| crystal | case | method | remark | result |
|---|---|---|---|---|
| low-density a-InGaZnO4 (ρ = 5.53 g/cm³) | O atom (bonded to 1 In, 1 Ga and 1 Zn at 1.79 to 2.08 Å), quenched structure 6, no defects | DFT-r2SCAN | such values missed their lab check; a learned potential made the glass | ¹⁷O quadrupolar coupling constant C_Q 5.24 MHz; quadrupolar asymmetry parameter ηQ 0.47 |
| amorphous SiO2 with 4.1 OH per nm² plus the O-MoO2Br* groups left by O-H* + MoO2Br2 → O-MoO2Br* + HBr | reaction MoO2Br* + H2 → MoHOBr(OH)*, surface cell area 1.45 nm², p = 10 Pa | transition-state theory on ωB97M-V//r2SCAN+rVV10 | not checked against measurements; a lower path may exist; one patch of a glass that a learned potential made; the slab has a lower form; with estimated vibrations | log k (base 10, k in s⁻¹) for the surface reaction from the adsorbed state at 250 °C -4.2 |
| the reaction WOF* → WF* + O* on Si-terminated tetragonal WSi2(112) | - | harmonic transition-state theory on r2SCAN+rVV10//rev-vdW-DF2 | the same calculation in rev-vdW-DF2 missed its lab check on barriers; the surface itself rearranges | log10(k_rev/s⁻¹) at 300 °C, per site at unit coverages 1.1 |
| TiO2:Si (rutile, 1 Si_Ti in 8 f.u.) | commensurately strained (110) film on RuO2, P1 structure, indexed on the ideal rutile cell with a ≤ b | r2SCAN+rVV10 | this method missed its lab check; for one orientation of the dopants; the cell is polar, so this may be a frozen ferroelectric's response; r2SCAN+rVV10 missed a lab check of how strain shifts anatase's soft mode; undoped rutile TiO2 comes out much too soft | soft-mode frequency (E ∥ a) 66 cm⁻¹; soft phonon frequency for polarization along b 30 cm⁻¹; ω_soft (E ∥ c) 30 cm⁻¹; soft-mode fraction of the ionic dielectric tensor component ε_ion,aa 0.15; b-axis soft-mode contribution normalized to the b-axis ionic dielectric constant 0.21; fractional soft-mode contribution to ε_ion along c 0.21 |
| bare Co(0001) | C atom (in CH3; bonded to 3 H, and to 3 Co of the surface; one of 2 alike) of reacted InMe3 (split into CH3In (on Co) and 2 × CH3 (on Co)), coverage 1.19 per nm² | r2SCAN+rVV10 | other products may be lower | d_C-H 1.11 Å; d(C–Co_surf) 2.16 Å; vertical distance above the highest heavy atom of the adsorbate-free surface 1.7 Å |
| (-111)-oriented monoclinic HfO2 after surface hydroxylation (2.3 × 10¹⁴ terminal and 2.3 × 10¹⁴ bridging OH groups/cm²) | C atom (bonded to 3 H and Al) of intact adsorbed AlMe2(OiPr), surface concentration Γ = 0.76 nm⁻² | HSE06 ΔSCF on r2SCAN+rVV10 geometries | its lab check passed, but had no case like this | binding energy Eb of the carbon 1s level with respect to the vacuum level of the surface without adsorbates (calibrated to one measured line) 287.88 eV |
| Si | Mg interstitial, net spin moment: 1 μB for charge +1, 0 μB for charge 0 | HISS | depends on the cell's size; such barriers missed their lab check, and real ones can be far lower | classical barrier for electron capture at charge state +1 (configuration-coordinate diagram) 0.09 eV |
| gas-phase EI fragmentation SiF2(NCO) + e⁻ → [SiF(NCO)]⁺ + F + 2e⁻ | - | CCSD(T)//ωB97X-D3(BJ) | not checked against measurements | thermodynamic threshold energy at 0 K 14.48 eV |